DFT results

| Crystal | Space group | System | Functional | Remark | Result |
|---|---|---|---|---|---|
| V₃AlC₂ | P6₃/mmc | neutral H at an interstitial site, 48-atom host supercell, chemical potentials taken from the elemental phases | LDA | doubtful: it includes the strain energy of another functional's geometry | formation energy 0.1 eV |
| In₂Ga₂S₃Se₃ (100) | C2 | 9.5 Å thin film | HSE06 | - | calculated min. direct gap 1.523 eV |
| Fe13Si2 | C2/m | (100) surface, 11.3 Å film | r²SCAN | doubtful | surface energy γ 2.4 J/m2 |
| lithium hexafluoroniobate | R3̄ | O substituting for F, with 16.7% oxygen | TPSS | - | total magnetic moment per cell 1 Bohr magnetons; maximum spin magnetic moment on a single atom 0.726 Bohr magnetons |
| Sc₄In₂AlN₇ | Imm2 | neutral N monovacancy (site 2 of 7), 28-atom supercell | LDA | doubtful | total magnetic moment per cell 0.000 Bohr magnetons; maximum spin magnetic moment on a single atom 0.000 Bohr magnetons |
| Ru₆ZnSi₅ | C2/m | - | HSEsol | - | electronic density of states near the Fermi level (within about 0.4 eV) 0.178 states/eV per atom |
| Y₃AlN | Pm3̄m | Co substituting for Al, site fraction 1/7 | PBEsol | - | electronic density of states near the Fermi level (within about 0.4 eV) 0.550 states/eV per atom; spin polarization near the Fermi level -9.71 %; total magnetic moment per cell 0.679 Bohr magnetons; maximum spin magnetic moment on a single atom 1.446 Bohr magnetons |
| GeSSe | Pmm2 | atomically thin sheet, 2L | LDA | doubtful: the smearing may have much effect on the result | ionization potential 4.5 eV |
| Y₃IrAg₂ | P3̄m1 | - | vdW-DF3-opt2 | - | calculated bandgap 0.0 eV |
| Na₃LiAu₄Br₈ | R3̄m | - | vdW-DF2 | doubtful: it includes the strain energy of another functional's geometry | formation energy per atom -1.1 eV per atom |
| In₂Ga₃P₂Sb₃ (010) | Cm | 6.4 Å thin film | PBEsol+D3(BJ) | - | calculated min. direct gap 0.580 eV |
| Bi₃SbS₂Te₄ | Pm | atomically thin sheet, 1-layer | HISS | doubtful | ionization potential 5.6 eV |
| Ca₃Pt₃NiPd₂Ge₆ | F222 | - | r²SCAN | doubtful: the cell and its end members may not have kept one structure | mixing energy relative to CaPtPdGe₂ and CaPtNiGe₂ in the I4̄m2 structure -6.282 meV per atom |
| AuGaSe₂ | P4₂/m | neutral Ga monovacancy, 32-atom supercell | PBEsol | - | calculated max. energy gap near EF 1.078 eV; calculated E_gap (HOMO-LUMO) 0.000 eV |
| Sc₄BiTe₃ | Cmmm | - | PET-MAD-S 1.6 (machine-learned potential) | - | average volume per atom 26 Å³/atom |
| GdCu₂In | - | (110)-oriented slab, thickness of about 9 Å, with substitution of the outermost Gd by Lu | r²SCAN | - | calculated bandgap 0.0 eV |